compound, symmetry, functional, energy of formation [eV per atom], lab value
In2Sb2Te3Se2, R-3m, r2SCAN+rVV10, -0.35, -
Tl2Te, Fm-3m, HSE, -0.27, Tl2Te (C2/c): formation enthalpy -19.2 kcal/mol (298 K)